Simulation summary

| formula | space group | case | method | remark | result |
|---|---|---|---|---|---|
| CaAgAsO4 | Cmcm | electrons | r2SCAN+SOC | - | thermoelectric power at 900 K and a carrier density of 1e+18 cm⁻³ -516 uV/K; thermoelectric power at 900 K and a carrier density of 1e+19 cm⁻³ -320 uV/K; thermoelectric power at 900 K and a carrier density of 1e+20 cm⁻³ -142 uV/K |
| Ba5Bi2O2 | P4/mmm | holes | HSE06+SOC | - | thermoelectric power at 900 K and a carrier density of 1e+18 cm⁻³ 34 uV/K; thermoelectric power at 900 K and a carrier density of 1e+19 cm⁻³ 156 uV/K; thermoelectric power at 900 K and a carrier density of 1e+20 cm⁻³ 132 uV/K |
| orthorhombic hafnium sulphate | Pnma, No. 62 | free holes | HSE06+SOC | The holes are so heavy that they may hop rather than move in bands, which the calculation assumes | thermoelectric power at 900 K and a carrier density of 1e+18 cm⁻³ 864 uV/K; thermoelectric power at 900 K and a carrier density of 1e+19 cm⁻³ 666 uV/K; thermoelectric power at 900 K and a carrier density of 1e+20 cm⁻³ 467 uV/K; thermoelectric power at 900 K and a carrier density of 1e+21 cm⁻³ 269 uV/K |
| hexagonal Tm2NiAs2 | P63/mmc, No. 194 | n-type carriers | r2SCAN+SOC | The undoped crystal's own electrons and holes change the coefficient by 10 μV/K or more up to 10²¹ per cm³ at 300 K, up to 10²¹ at 600 K and up to 10²¹ at 900 K, and the second set's often at heavier doping and lower temperature too. Those values hang on the overlap, and on giving electrons and holes the same relaxation time. r2SCAN can close a real gap. In the DFT code and without spin-orbit coupling, HSE06 gives these bands no gap | thermoelectric power at 900 K and a carrier density of 1e+18 cm⁻³ -25 uV/K; thermoelectric power at 900 K and a carrier density of 1e+19 cm⁻³ -26 uV/K; thermoelectric power at 900 K and a carrier density of 1e+20 cm⁻³ -27 uV/K; thermoelectric power at 900 K and a carrier density of 1e+21 cm⁻³ -36 uV/K |
| monoclinic Cu2CdSiSe3S | Cm, No. 8 | n-type carriers | HSE06+SOC | - | thermoelectric power at 900 K and a carrier density of 1e+18 cm⁻³ -410 uV/K; thermoelectric power at 900 K and a carrier density of 1e+19 cm⁻³ -221 uV/K; thermoelectric power at 900 K and a carrier density of 1e+20 cm⁻³ -89 uV/K |
| pyrite-type zinc dioxide | - | free holes | r2SCAN+SOC | - | thermoelectric power at 900 K and a carrier density of 1e+18 cm⁻³ 788 uV/K; thermoelectric power at 900 K and a carrier density of 1e+19 cm⁻³ 590 uV/K; thermoelectric power at 900 K and a carrier density of 1e+20 cm⁻³ 394 uV/K; thermoelectric power at 900 K and a carrier density of 1e+21 cm⁻³ 209 uV/K |
| rhombohedral Ti2Ru3As2 | R3m, No. 160 | n-type carriers | r2SCAN+SOC | The undoped crystal's own electrons and holes change the coefficient by 10 μV/K or more up to 10¹⁹ per cm³ at 600 K and up to 10²⁰ at 900 K, and the second set's often at heavier doping and lower temperature too. Those values, of which some even have their sign reversed, hang on the gap, and on giving electrons and holes the same relaxation time. r2SCAN usually makes a gap too narrow. HSE06 gives these bands a gap of 0.86 eV | thermoelectric power at 900 K and a carrier density of 1e+18 cm⁻³ 130 uV/K; thermoelectric power at 900 K and a carrier density of 1e+19 cm⁻³ -55 uV/K; thermoelectric power at 900 K and a carrier density of 1e+20 cm⁻³ -371 uV/K; thermoelectric power at 900 K and a carrier density of 1e+21 cm⁻³ -206 uV/K |
| monoclinic Ag3In(AsO4)2 | C2/m, No. 12 | n-type carriers | r2SCAN+SOC | The undoped crystal's own electrons and holes change the coefficient by 10 μV/K or more up to 10¹⁸ per cm³ at 900 K, and the second set's often at heavier doping and lower temperature too. Those values hang on the gap, and on giving electrons and holes the same relaxation time. r2SCAN usually makes a gap too narrow. HSE06 gives these bands a gap of 2.00 eV | thermoelectric power at 900 K and a carrier density of 1e+18 cm⁻³ -415 uV/K; thermoelectric power at 900 K and a carrier density of 1e+19 cm⁻³ -290 uV/K; thermoelectric power at 900 K and a carrier density of 1e+20 cm⁻³ -120 uV/K |